Computed values

crystal  case  method  remark  energy of the initial state relative to the neutral dangling bond alone and HF in the gas [eV]
dangling bond on a Ga atom back-bonded to two Sb and one O, near the interface between Al2O3 and GaSb(001) terminated by Ga  0.2 Å into the GaSb from interface 1, the upper cation-terminated (001) face of GaSb against Al2O3, total charge 0, reaction: Ga• + HF → Ga-F + H  RPBE  one path at one site in one model; the released atom ends up bonded, not free; an end point may not be fully relaxed; the path dips below its start; the reactants have a lower arrangement; not checked against measurements  0.41
a Si dangling bond (backed by two Ge and one O) near the interface of HfO2/SiO2 on Si0.75Ge0.25(001) strained to Si  0.4 Å into the Si0.75Ge0.25 from interface 4, the lower (001) face of Si0.75Ge0.25 against SiO2, total charge 0, reaction: Si• + HF → Si-F + H  DFT-r2SCAN  one path at one site in one model; the released atom ends up bonded, not free; an end point may not be fully relaxed; the path dips below its start; not checked against measurements  -0.83
a Ga dangling bond (backed by two As and one O) near the interface of Al2O3 on cation-terminated In0.5Ga0.5As(001)  0.5 Å into the In0.5Ga0.5As from interface 1, the upper cation-terminated (001) face of In0.5Ga0.5As against Al2O3, total charge 0, reaction: Ga• + HF → Ga-F + H  RPBE  one path at one site in one model; the released atom ends up bonded, not free; an end point may not be fully relaxed; the path dips below its start; the reactants have a lower arrangement; not checked against measurements  0.00
In dangling bond (back-bonded to two As and one O) near the Al2O3/In-terminated InAs(001) interface  0.7 Å into the InAs from interface 2, the lower cation-terminated (001) face of InAs against Al2O3, total charge 0, reaction: among the atoms of In• + HF, a step that breaks In-As and F-H and forms In-O, In-H and Al-F  LC-ωPBE  one path at one site in one model; not checked against measurements  0.86